First-principles data

## ZrRuSi [P-62m, No. 189], r2SCAN structure
HSE06 + Boltzmann transport with a constant mean free path results
remark: the same calculation in r2SCAN missed its lab check; so anisotropic that a polycrystal's value can lie far from the mean
apparent carrier density 1/(e·abs(⟨RH⟩)) at 295 K: 1.57 ×10²² cm⁻³
Hall mobility per nanometre of carrier mean free path (T = 295 K): 2.54 cm² V⁻¹ s⁻¹

## In2Bi [P6_3/mmc, No. 194], r2SCAN structure
PBEsol + Boltzmann transport with a constant mean free path results
remark: the same calculation in r2SCAN missed its lab check; without dispersion, so weakly bound layers or chains may lie too far apart
apparent carrier density 1/(e·abs(⟨RH⟩)) at 295 K: 1.58 ×10²² cm⁻³
Hall mobility per nanometre of carrier mean free path (T = 295 K): 3.04 cm² V⁻¹ s⁻¹